{"compound": "initial complex formed between SnCl₂ and PH₃ in the gas phase before protolytic cleavage to Sn(PH₂)Cl and HCl", "system": "singlet spin state", "method": "ωB97M-V//ωB97X-D3(BJ)", "remark": "not checked against measurements", "H(298 K) − ΣH(free reactants, 298 K) [kJ mol⁻¹]": -39.4}